Computed values

We ran PBEsol on InGaAl2P2N2 (space group Pm) (remark: doubtful: it includes the strain energy of another functional's geometry) and found that its ΔH_mix relative to InGaAl2N4 (Pm) and InGaAl2P4 (Pm) is 204.8 meV atom⁻¹.